LaFe$_{2}$Sn intermetallic (P6$_{3}$/mmc) by DFT (LDA) => energy of formation -0.1 eV/atom